DFT results

crystal; symmetry; system; theory; remark; result
Mn2IrB2; Cmmm; -; DFT-PBEsol; without LO-TO splitting; highest-frequency Γ mode without LO–TO splitting 793 cm-1
HfTaTi2N4; Cmmm; on the lattice of HfZrTi2N4; HISS; -; calculated VBM–CBM gap 0.00 eV
Ag3Sc2InSe6; C2/m; -; r2SCAN+SOC; -; mean atomic volume 26.9 Å3/atom
Ga5N2AsSb2; Cm; -; SCAN+rVV10; doubtful: it includes the strain energy of another functional's geometry; E_form -0.09 eV/atom
V5Fe; P4/mmm; -; RPA@PBEsol; doubtful: it includes the strain energy of another functional's geometry; E_form -0.08 eV/atom
LiSr2CuO4; P4/mmm; on the lattice of LiSr2AgO4; hybrid DFT (HSE06); -; calculated minimum vertical band gap 2.023 eV
HgZn7S4Se4; P3m1; -; DFT-PBEsol; -; "hole conductivity effective mass (directional harmonic mean) 0.254 m0; isotropic shear modulus μ (Hill approximation) 27.94 GPa; modulus of elasticity (Hill average) 73.74 GPa; c11 105.4 GPa; c12 50.83 GPa"
CaAg2SiS4; I222; -; DFT (r2SCAN); -; mean atomic volume 21.2 Å3/atom
CoIr5; P4/mmm; -; MACE-MPA-0 (machine-learned potential); -; E_form 0.02 eV/atom
Ga2NAs; P3m1; -; PET-OMat-S+D3(BJ) (machine-learned potential); without LO-TO splitting; highest-frequency Γ mode without LO–TO splitting 595 cm-1
Sr2Ir2ZnCd3; Pm; -; MACE-MPA-0 (machine-learned potential); -; mean atomic volume 25.2 Å3/atom
NiGe2; Pnnm; on the lattice of PtGe2; DFT (LDA); -; electronic density of states near the Fermi level (within about 0.2 eV) 0.495 states/eV per atom
Hf4PtCo; P4/mmm; -; DFT-PBEsol; -; "c13 126.9 GPa; c33 180.8 GPa; c44 69.96 GPa; largest local magnetic moment (spin contribution) 0.629 Bohr magnetons; Poisson's ratio (Hill) 0.330; longitudinal sound velocity v_l (polycrystalline) 3.944 km/s"
AcZn2PN4; I-42m; +0.75% biaxial strain in the (100) plane; r2SCAN+rVV10; -; "total energy per atom referenced to zero strain 1.032 meV per atom; mean in-plane normal stress in the tension-positive convention 1.755 GPa"
rocksalt MgSe; Fm-3m; +1.2% uniaxial strain along [001]; DFT-PBEsol; -; "total energy per atom referenced to zero strain 0.946 meV per atom; uniaxial stress (+ tensile, − compressive) 1.270 GPa"
GaAl3N4; P-43m; -; HSE06+BSE; -; index of refraction at 589 nm (excitons included) 2.271
SrCa2As2; P-3m1; -1.2% biaxial strain in the (0001) plane; optB88-vdW; -; mean atomic volume 30.2 Å3/atom
HfZr3SSe7; P3m1; -; HSE06+D3(BJ); -; "calculated minimum vertical band gap 1.492 eV; hole conductivity effective mass (directional harmonic mean) 0.393 m0"
Hg2Zn3S5; R3m; +1% uniaxial strain along [11-20]; DFT-PBEsol; -; frequency of the lowest Γ-point optical mode (negative values denote imaginary frequencies) 22.91 cm-1
CaAuSi3; I4mm; -; rev-vdW-DF2; -; E_form -0.33 eV/atom
TiCr2; Fd-3m; -1.5% biaxial strain in the (001) plane; MACE-MPA-0 (machine-learned potential); without LO-TO splitting; highest-frequency Γ mode without LO–TO splitting 368 cm-1
In3Ga5P2As6; R3m; +2.4% shear strain between [1-100] and [0001]; PET-OMAD-S (machine-learned potential); -; "total energy per atom referenced to zero strain 1.192 meV per atom; stress in shear 0.646 GPa"
MnFe2ZnN; P4/mmm; -; DFT-PBEsol; -; "electronic density of states near the Fermi level (within about 0.2 eV) 0.800 states/eV per atom; spin polarization ratio near the Fermi energy -11.41 %; largest local magnetic moment (spin contribution) 1.318 Bohr magnetons"
InGaZnO4; R3m; +1% biaxial strain in the (0001) plane; PET-OMat-S (machine-learned potential); -; "total energy per atom referenced to zero strain 1.777 meV per atom; mean in-plane normal stress in the tension-positive convention 2.310 GPa"